compound; symmetry; system; method; remark; result
rutile stannic oxide; P42/mnm, no. 136; Cd atom occupying a Sn lattice site, total magnetic moment 1 μB for q = -1 and 0 μB for q = -2; HISS; such values missed their lab check; PL FWHM (0 K, electron capture, initial charge -1) 0.54 eV
one carbon atom introduced into the amorphous Ta4N structure; -; single cell, highest saddle along the lowest-barrier percolating path, neighbours Ta at 2.01, 2.02, 2.11, 2.20 Å, no ZPE; r2SCAN; "not checked against measurements; a cell of the glass isn't fully settled; the settled glass's own saddles weren't calculated, which makes the barrier unsure; a most stable site has a host atom moved to another place, and a lower one may have been missed; for H in metallic glasses such barriers are mostly above the measured ones; a learned potential made the glass"; activation barrier for diffusion 2.38 eV
OsAl; Pm-3m; free-standing 0.75 nm thick (100) film, 5 atomic layers, both faces Al-terminated; r2SCAN; -; electronic density of states at the Fermi energy, N(EF) 0.247 states/(eV atom)
bare ZrN(100) following iodine adsorption, 9.5 × 10¹⁴ cm⁻² I added; -; reaction HI(g) → I(surface) + 1/2 H2(g), 0.84 nm² surface cell; RPBE//r2SCAN+rVV10; not checked against measurements; ΔEr averaged over coverage from 0 to this value -0.62 eV
ordered Hf0.5Zr0.5O2; Pc, no. 7; Sr atom occupying a Hf lattice site next to a Ta atom occupying a Hf lattice site, ordered phase of the alloy, minimum-energy defect configuration at each q; DD-r2SCAN; "the spin is unsure; the pair may not be bound; not checked against measurements"; "defect relaxation volume in charge state -3 at EF = E_VBM 15.9 Å^3; relaxation volume for q = -3, EF at the CBM 9.4 Å^3; dE_f/dε_∥ ((001) biaxial strain, tension positive, charge state -3, EF = E_VBM) -202 meV/%; dE^f/dε under [100] uniaxial tension, charge state -3, EF = EV -12 meV/%"
reaction Ru(C6H6)(chd)* → Ru(cyclo[CH2CHCHCHCHCH])(C6H6)* + H* on Al-terminated RuAl(100) precovered with 16.1 H per nm²; -; 1.61 nm² cell, chd: 1,3-cyclohexadiene; RPBE//rev-vdW-DF2; DFT didn't follow the whole path; transition-state energy relative to the adsorbed reactant 2.16 eV
ZnS (zinc(II) sulfide); F-43m, no. 216; Na interstitial at the (111) ISF, net charge +1 e; r2SCAN; not checked against measurements; minimum segregation energy over sites in the planar fault, for the side of the polar fault on which the defect has the lower energy, negative if bound to the fault -0.419 eV
α-cristobalite SiO2(101) with 4.9 single silanols per nm²; -; "reaction O-WF5* + H2S → O-WF4(SH)* + HF (co-reactant's ligand exchange; following O-H* + WF6 → O-WF5* + HF; the grafted W is bonded to one O of the surface), 1.63 nm² cell"; rev-vdW-DF2//r2SCAN+rVV10; "r2SCAN+rVV10 missed its lab check on barriers; a higher saddle may lie on the way"; "reaction barrier with respect to the adsorbed initial state 1.00 eV; transition-state energy relative to the separated reactants 0.61 eV; reverse barrier height measured from the adsorbed product state 0.46 eV; overall barrier Eb (biggest climb from any state to a downstream state, up to and including desorption) 1.00 eV"
a single Sn adatom at an A step (with a square microfacet) of Co(0001); -; -; transition-state theory on RPBE; "the same calculation in r2SCAN+rVV10 missed its lab check on barriers; the prefactor is assumed, and may be tenfold off"; "per-path rate constant for interlayer exchange down the step at 25 °C 360 s⁻¹; per-path rate constant for interlayer exchange down the step at 100 °C 26000 s⁻¹; per-path rate constant for interlayer exchange down the step at 250 °C 3.5e+06 s⁻¹; per-path rate constant for interlayer exchange down the step at 400 °C 5.3e+07 s⁻¹"
thermal Ir ALD on Ir(211) with (MeCp)Ir(CHD) as the precursor, O2 as the first co-reactant and H2 as the second; -; doses: 10 Pa for 2 s then 100 Pa for 10 s then 100 Pa for 10 s, with 5 s purges, chd: 1,3-cyclohexadiene; a mean-field microkinetic model on RPBE//rev-vdW-DF2 (worse than guessing on published processes); "this model missed its lab check; every site acts as a step edge in the model; the precursor already loosens a ligand as it lands; the model has no sink for the precursor's carbon, so any that stays limits growth; etching; that may be false, as this functional puts deposition too far uphill; etching may be this functional's error"; "net Ir deposition per ALD cycle at 100 °C -0.80 atoms/nm²; net Ir deposition per ALD cycle at 200 °C -6.9 atoms/nm²; net Ir deposition per ALD cycle at 300 °C -4600 atoms/nm²; net Ir deposition per ALD cycle at 400 °C -23000 atoms/nm²"
bare Pd(111); -; "surface Pd atom (bonded to 9 Pd, and to C of the adsorbate; 0.1 Å above the adsorbate-free surface's top heavy atom) beside intact adsorbed acetylacetone (enol), coverage 0.95 per nm²"; r2SCAN ΔSCF on r2SCAN+rVV10 geometries; its lab check passed, but had no case like this; "Pd 3d5/2 binding energy (referenced to the Fermi level, calibrated to one measured line) 335.49 eV; ΔEB(Pd 3d5/2) relative to the substrate line 0.40 eV; Pd 3d5/2 XPS shift due to initial-state effects, measured from the substrate's own peak -0.08 eV; final-state component of the Pd 3d5/2 CLS (referenced to the substrate line) 0.48 eV"
Ta diffusion along the Σ5 (001) twist GB in fcc Rh; -; -; r2SCAN; this method missed its lab check; "substitutional Ta energy relative to the most stable Ta site there 0.00 eV; relative energy of the substitutional Ta–vacancy pair on Rh sites, referenced to the most stable Ta state there 1.25 eV; excess energy of interstitial or interstitialcy Ta over the most favorable Ta state there 1.69 eV"
4H-silicon carbide; -; Ti atom occupying a Si lattice site next to O in an interstitial position, 4H polytype, charge -1, spin 1/2, on the quasi-cubic site of Si, about Cs symmetry, nucleus: Si with 4 C at 1.87 to 1.89 Å, 5.21 Å from the atom with the most spin; PBEsol on HSE06 geometries; "this charge is never the stable one; sensitive to the k-mesh"; spin density integrated over the atom's Voronoi cell 0.008 electrons
MoP (molybdenum phosphide); P-6m2, no. 187; freestanding 0.84-nm-thick (10-10)-oriented thin film, 6 atomic layers thick, different top and bottom surfaces, ordered adsorption of O (9.7 atoms/nm²) on the P-terminated top only, conduction along [1-210] at 300 K; PBEsol on rescaled r2SCAN geometries; not checked against measurements; "G_ball/W 5.84 G₀/nm; area-specific ballistic conductance G_bal/A 0.542 ×10¹⁵ S/m²; area-normalized ballistic conductance relative to bulk 0.864; bulk-normalized conductivity (CRTA, same τ as bulk) 0.589; ballistic conductance normalized to the clean-film value in the same crystallographic direction 0.735"
polar orthorhombic hafnium dioxide; Pca21, no. 29; C atom occupying an O lattice site next to a Ti atom occupying a Hf lattice site, defect charge -1, S = 1/2, O position (3 × Hf, d_avg = 2.10 Å), ~C1 point symmetry; PBEsol on HSE06 geometries; "this charge is never the stable one; the electron may be partly the host's own"; "summed spin population Σρ(C) 0.60 electrons; summed spin population Σρ(Hf) 0.04 electrons; summed spin population Σρ(O) 0.24 electrons; summed spin population Σρ(Ti) 0.13 electrons"
amorphous ternary oxide containing indium and gallium in a mole ratio of 1 to 1; -; "H atom (of a hydroxyl; nearest O at 0.979 and 2.12 Å; its O has Ga at 2.15 Å (which has 5 O), In at 2.16 Å (5 O), In at 2.35 Å (6 O)) at interstitial H (charge +1; as a hydroxyl; nearest metals Ga at 2.5 Å, In at 2.6 Å, In at 2.9 Å, Ga at 3.1 Å and Ga at 3.2 Å)"; HSE06 on r2SCAN geometries; "such values missed their lab check, which had only other elements; a learned potential made the glass"; "²H C_Q 0.258 MHz; ηQ 0.07"
amorphous phase of In-Ga-Zn-O with 1:2:1 cation stoichiometry; -; "O atom (bonded to 1 In, 2 Ga and 1 Zn; 2.62 Å from the defect) at an O vacancy with two H 2.2 and 4.7 Å away (charge +2; as one H on metal and a hydroxyl; the missing O was bonded to 2 In, 1 Ga and 1 Zn; the metals nearest to the vacant site are Zn at 2.0 Å, Ga at 2.1 Å, In at 2.5 Å, In at 2.9 Å and Ga at 3.2 Å)"; HSE06 on r2SCAN geometries; "such values missed their lab check; a learned potential made the glass"; ¹⁷O C_Q 3.03 MHz
amorphous Ga-Zn oxide (Ga:Zn = 1:2); -; "O atom (bonded to 3 Zn; 3.93 Å from the defect) at interstitial H (charge -1; as a hydroxyl; nearest metals Zn at 2.3 Å, Zn at 2.4 Å, Zn at 2.4 Å, Zn at 2.7 Å and Ga at 2.9 Å)"; HSE06 on r2SCAN geometries; "such values missed their lab check; a learned potential made the glass; it may ionize in a larger cell; metals trap two of the electrons, and in HSE06 such forms are almost never as stable as charge +1; includes a lasting rearrangement of the glass"; ¹⁷O C_Q 2.01 MHz
AlN (aluminum nitride); F-43m, no. 216; C_Al at the (111) intrinsic stacking fault, net charge +1 e; r2SCAN (VASP); -; "carbon Bader net charge at the nearest site to the fault plane 1.0 e; closest carbon–nitrogen contact at the position nearest the plane of the fault 1.558 Å; C off-site displacement (site nearest the fault plane) 0.01 Å; Bader charge of C far from the fault 1.0 e; smallest carbon–nitrogen separation well away from the fault 1.578 Å; off-center displacement of C far from the fault 0.00 Å"
isolated slab with 8 metal-atom layers built from bulk ferroelectric Pca21 ZrO2 in the (011) orientation; -; c as the polar axis, 1 surface oxygen exchanged one-for-one for NH on each side per 38 Å² cell; LDA on r2SCAN+rVV10 geometries; "not checked against measurements; includes the effect of the field from its faces' net charge; it may have no barrier to the lower form; only metastable"; "area-normalized excess energy ΔE/2A (average of both faces, relative to the crystal and free NH3 and H2O at 0 K) 2.222 J m⁻²; relative energy ΔE with the bulk m-phase (P21/c) and isolated NH3 and H2O at 0 K as reference states 695.9 meV per cation"
reaction Cu(cod)* → Cu(cyclo[CH2CH2CHCHCH2CHCHCH])* + H* on Al/Cu-terminated η2-CuAl(001) (axes b < c < a); -; cod: 1,5-cyclooctadiene; harmonic transition-state theory on RPBE//rev-vdW-DF2; the barrier may be too low, as DFT didn't follow the whole path; "decadic logarithm of the forward rate coefficient in s⁻¹ at 200 °C 3.4; decadic logarithm of the forward rate coefficient in s⁻¹ at 300 °C 5.2; decadic logarithm of the forward rate coefficient in s⁻¹ at 400 °C 6.4; log₁₀(k_−1/s⁻¹), reverse step, per site with θ = 1 for each reacting adsorbate, T = 300 °C 5.7"
VSi2 (vanadium disilicide); P6222, no. 180; C40-type, [2-1-10] tensile loading, transverse and shear stresses relaxed; r2SCAN; run without spin, though a magnetic state lies lower at the highest stress; "strain energy at 1% tensile strain 1.5 meV atom⁻¹; strain energy at 2.5% tensile strain 8.7 meV atom⁻¹; strain energy at 5% tensile strain 32.5 meV atom⁻¹; strain energy at 7.5% tensile strain 68.2 meV atom⁻¹; strain energy at 10% tensile strain 113.2 meV atom⁻¹; strain energy at 12.5% tensile strain 164.7 meV atom⁻¹"
InGaZnO4 in a low-density amorphous state at 4.75 g/cm³; -; "O atom (bonded to 1 In, 1 Ga and 1 Zn; to 1 In, 1 Ga and 2 Zn without the defect; 2.70 Å from the defect) at interstitial H (charge +1; as a hydroxyl; nearest metals Ga at 2.4 Å, Zn at 2.6 Å, In at 2.7 Å, Ga at 3.2 Å and Zn at 3.3 Å)"; r2SCAN; "such values missed their lab check; a learned potential made the glass; includes a lasting rearrangement of the glass"; "¹⁷O C_Q 4.78 MHz; ηQ 0.62"
extra In atom at an interstitial site near the amorphous HfO2/amorphous InGaZn4O7 interface; -; 6.8 Å into the amorphous InGaZn4O7 from interface 1, bonded to 5 O at charge +3; TASK; "one site in one model; shallow levels aren't counted; includes a wider rearrangement of the stack; the defect moves or rebonds away from this site"; stable charge state q for any EF in the a-InGaZn4O7 gap 3 e
amorphous ternary oxide containing indium and zinc in a mole ratio of 1 to 5; -; hydroxyl's O at interstitial H (charge +1); LAK with a full core hole on r2SCAN geometries; "such values missed their lab check; a learned potential made the glass; some sites include a lasting rearrangement of the glass"; "mean O K-edge centroid energy for 27 sites (528–548 eV window, 1 eV broadening, calibrated against the experimental ZnO peak) 539.49 eV; O K-edge absorption centroid (528–548 eV, 1 eV broadening, calibrated to the measured ZnO peak, minimum over 27 sites) 538.76 eV; O K-edge XANES centroid energy (max. of 27 sites, range 528–548 eV, broadening 1 eV, calibrated to the expt. ZnO peak) 540.05 eV; 1σ scatter in the centre of gravity of the oxygen K-edge absorption among 27 sites 0.27 eV; site-averaged O K-edge NEXAFS centroid for the 6 atoms with a first coordination shell of 1 In and 2 Zn (528–548 eV window, 1 eV broadening, calibrated to the experimental peak position of ZnO) 539.49 eV; centroid of the O K-edge X-ray absorption spectrum between 528 and 548 eV, broadened by 1 eV, aligned to the experimental peak of ZnO and averaged over the 19 sites where O is coordinated by 3 Zn 539.49 eV"
the gas-phase oxidative addition RuCl2(CO)2 + CH3OH → RuH(CH3O)Cl2(CO)2; -; -; transition-state theory with Eckart tunneling on PBE0-D3(BJ)//ωB97X-D3(BJ); "the same calculation in ωB97M-V missed its lab check on rates; may be far slower at low pressure; the pair may be trapped as a complex"; "log₁₀ of the rate coefficient in cm³ molecule⁻¹ s⁻¹ at 100 °C in the high-pressure limit -32.9; log₁₀ of the rate coefficient in cm³ molecule⁻¹ s⁻¹ at 200 °C in the high-pressure limit -29.0; log₁₀ of the rate coefficient in cm³ molecule⁻¹ s⁻¹ at 300 °C in the high-pressure limit -26.4; log₁₀ of the rate coefficient in cm³ molecule⁻¹ s⁻¹ at 400 °C in the high-pressure limit -24.5"
V2AlC; P63/mmc; W on V's site; PBEsol on r2SCAN geometries; not checked against measurements; W impurity formation energy, referenced to bulk W and bulk V 0.79 eV
product complex of the gas-phase ligand exchange AlH(C2H5)2 + AlH3 → AlH2(C2H5) + AlH2(C2H5); -; singlet spin state; PW6B95-D3(BJ)//ωB97X-D3(BJ); not checked against measurements; enthalpy minus the summed enthalpies of the isolated reactants, all at 298 K -154.6 kJ mol⁻¹
the gas-phase protolysis TaBr5 + H2O2 → Ta(OOH)Br4 + HBr; -; -; transition-state theory with Eckart tunneling on PBE0-D3(BJ)//ωB97X-D3(BJ); the same calculation in ωB97M-V missed its lab check on rates; "log₁₀ of the rate coefficient in cm³ molecule⁻¹ s⁻¹ at 100 °C in the high-pressure limit -16.2; log₁₀ of the rate coefficient in cm³ molecule⁻¹ s⁻¹ at 200 °C in the high-pressure limit -15.8; log₁₀ of the rate coefficient in cm³ molecule⁻¹ s⁻¹ at 300 °C in the high-pressure limit -15.4; log₁₀ of the rate coefficient in cm³ molecule⁻¹ s⁻¹ at 400 °C in the high-pressure limit -15.2"
[Ru(C2H6O7P2)(H2O)4]⁺/⁰ couple in water; -; ligand, in any protonation state: 1-hydroxyethane-1,1-diphosphonate; PBE0-D3(BJ)/SMD//B3LYP-D4 with no outer waters and a literature proton hydration energy; "the same calculation in ωB97M-V/SMD missed its lab check; the method's mean absolute error on like measurements is 0.38 V"; standard half-cell reduction potential versus SHE 0.07 V
free-standing TiO2 in the rutile structure (P42/mnm, (110) slab, thickness = 6 cation layers); -; 2×1 cell, bare, doped with 2 N for O and 1 O vacancy per 38 Å² cell, dopants in the outermost cation layer; one-shot HSE06 on r2SCAN+rVV10 orbitals and geometries; "not checked against measurements; one-shot gaps come out too wide in this compound; the k-mesh can miss a band edge"; "electron affinity (EA) at the face closest to the dopants 3.57 eV; depth of the conduction band minimum below the vacuum level of the far face 4.38 eV; calculated band gap Eg (counting any surface states) 3.51 eV"
Si(110), with one H on each top Si atom, then modified (added HF: 3.2 per nm²); -; recoil ejection of H from the surface, kick along the outward normal to the H atom, which has 1 H-Si bond to the surface and lies 0.03 Å below the highest atom, 1.25 nm² cell at 0 K; PBEsol on r2SCAN geometries; the same calculation in r2SCAN missed its lab check on differences between elements' cohesive energies; unrelaxed removal energy of neutral H (all atoms fixed) 3.86 eV